Computed values

amorphous Ga-Zn-O with Ga:Zn = 2:1, Zn atom (bonded to 4 O; 3.25 Å from the defect) at interstitial H (charge +1; as a hydroxyl; nearest metals Ga at 2.5 Å, Zn at 2.6 Å, Ga at 3.2 Å, Zn at 3.3 Å and Ga at 3.3 Å)
functional: LAK on r²SCAN geometries
remark: such values missed their lab check; a learned potential made the glass; includes a lasting rearrangement of the glass; the sign means little, as η is near 1
nuclear quadrupole coupling constant C_Q of ⁶⁷Zn: 12.9 MHz

gas-phase adduct of BBr(OH)2 with H2O preceding protonolysis to B(OH)3 and HBr, spin singlet
functional: r²SCAN-D4//ωB97X-D3(BJ)
remark: not checked against measurements
enthalpy at 298 K with respect to the infinitely separated reactants: -31.5 kJ mol⁻¹

β-Si3N4 (space group P63/m, No. 176), Hf_Si–V_N pair, charge -2, spin 1/2, on the N site with 3 Si at a mean 1.74 Å, about Cs symmetry, nucleus: Si with 4 N at 1.68 to 1.75 Å, 3.29 Å from the atom with the most spin
functional: r²SCAN on HSE06 geometries
local spin population from Voronoi analysis: 0.008 electrons

interstitial H near the interface of pseudomorphic In0.5Ga0.5As on InP(001), 7.0 Å into the InP from interface 1, bonded to 1 P at charge +1, bonded to 1 In at charge -1
functional: DFT (r2SCAN)
remark: one site in one model; shallow levels aren't counted; its depth differs with its charge
lowest-energy charge state over the entire In0.5Ga0.5As bandgap: 1 e

HfO2-on-silicon system with (001) substrate orientation, Si atom (bonded to 1 O at 1.60 Å and 3 Si at 2.33 to 2.53 Å; bonded to the added O; 0.5 Å into the Si from the interface) at a Si dangling bond (backed by three Si) with added O (charge -1; 0.1 Å into the amorphous HfO2 from the interface) in a stack
functional: r²SCAN ΔSCF on HSE06 geometries
remark: atoms' shifts narrowly missed their lab check; one small model of the interface; the frozen core made Si's shifts 12% too large in test molecules
Si 2p BE shift (zero at the mean line inside defect-free Si): 0.36 eV

SiO2 (amorphous, surface OH: 4.1 nm⁻²), band of the O-H stretch of hydrogen-bonded OH bonded to Si (the highest in wavenumber of 3 such; one mode per cell) at the reacting site after the step O-H* + SiMe3(NC4H8) → O-SiMe2(NC4H8)* + CH4, cell area 1.5 nm²
functional: rev-vdW-DF2
remark: such values missed their lab check in r2SCAN+rVV10; one small patch, and a learned potential made the glass; the product may have lower forms
harmonic frequency: 3249 cm⁻¹

carbon substituted for silicon near the interface of SiO2 with the (1-100) face of 4H-SiC, 5.8 Å from interface 1 in a-SiO2, coordinated by 4 O
functional: DFT (r2SCAN)
remark: one site in one model; shallow levels aren't counted; includes a wider rearrangement of the stack
lowest-energy charge state throughout the 4H-SiC gap: 0.00 e

bilayer of α-In2Se3-type Ga2Te3 (fourfold side up) on α-In2Se3-type Ga2Te3 (fourfold side down) in AbBcA CaBbC stacking, bottom-up stacking notation, uppercase anions
functional: DFT-LDA
remark: not checked against measurements; rough, as the gap is nearly or fully closed; a layer's own planes slip at some shifts, so it may keep its form only by symmetry
van der Waals gap (distance between facing atomic planes): 3.026 angstrom
interlayer shear frequency ωS in the rigid-layer model: 13.2 cm⁻¹
interlayer breathing mode of rigid layers: 23.8 cm⁻¹

anti-aligned bilayer SnS2 under interlayer sliding (initial stacking AbC AcB, final stacking AbC BaC), εxx = εyy = +4%, atomic planes listed from the bottom, A/B/C for anions and a/b/c for cations
functional: optB86b-vdW
remark: not checked against measurements; this method probably binds layers somewhat too strongly
interlayer binding energy: 19.96 meV Å⁻²
interlayer slip barrier: 25.68 meV per unit cell
interlayer slip barrier per unit interface area: 2.036 meV Å⁻²

(100) silicon with a 2×1 dimer reconstruction and every dimer atom singly Cl-terminated, etch step (*Si)SiCl3 + H2O(g) → *SiH + SiCl3(OH)(g) (H2O breaking the last Si-Si back bond; once the site has reacted with 2 Cl2), 1.18 nm² surface cell
functional: HSE06-D3(BJ)//r²SCAN+rVV10
remark: r2SCAN+rVV10 missed its lab check on barriers; includes the strain of a crowded layer; the saddle covers only part of the step; the saddle may be that of another motion
forward barrier from the adsorbed state: 0.63 eV
E(TS) − E(separated reactants): 0.52 eV
overall reaction barrier, taken as the greatest climb from any state to a later one on the energy profile including desorption: 0.63 eV

CdSe (space group P63mc), O on Se's site at the I2 stacking fault on (0001), charge 0
functional: PBEsol on rescaled r²SCAN geometries (VASP)
remark: not checked against measurements
E_seg at the site nearest the fault plane, negative for binding: 0.022 eV
minimum segregation energy among sites near the fault, negative if attractive: -0.003 eV

amorphous In-Ga-O with In:Ga = 2:1, O atom (neighbours Ga at 1.86 Å (which has 3 O), In at 2.06 Å (5 O), In at 2.11 Å (5 O); 2.39 Å from the defect) at an O vacancy (charge 0; the missing O was bonded to 2 In and 1 Ga; nearest metals Ga at 1.6 Å, In at 1.9 Å, In at 2.6 Å, Ga at 3.1 Å and In at 3.6 Å), 1 eV smearing, energy calibration from the experimental ZnO peak position
functional: LAK with a full core hole on r²SCAN geometries
remark: such values missed their lab check; a learned potential made the glass
oxygen K-edge XAS onset (0.25 Mb cross-section threshold): 531.28 eV
E_centroid (O K-edge XAS, 528–548 eV): 538.52 eV
photon energy of the 1st of 3 absorption maxima at the oxygen K edge: 532.5 eV
absorption peak position E_peak at the O K edge (peak 2 of 3): 538.1 eV
photon energy at the 3rd of 3 O K-edge absorption maxima: 543.4 eV